Simulation summary

formula; symmetry; functional; remark; surface energy per unit area [J/m2]
BeLi2SnTe4(110) slab; Pc; r2SCAN+rVV10; -; 0.34
Mg4O12Ta2W(10-17) slab; R-3; r²SCAN; -; 1.13
CaGa2O4(110) slab; Pna2_1; r²SCAN; may be polar; 1.32
Ag2AuGe(010) slab; Pmm2; r²SCAN; -; 0.66
BeO3Th(210) slab; Pm-3m; r²SCAN; may be polar; 1.66
AlNaTe2(110) slab; I4/mcm; r2SCAN+rVV10; -; 0.26
AsPt5Zn(113) slab; P4/mmm; r²SCAN; -; 1.43
HfRh2Sb2Zr(101) slab; P-4m2; r²SCAN; may be polar; 1.89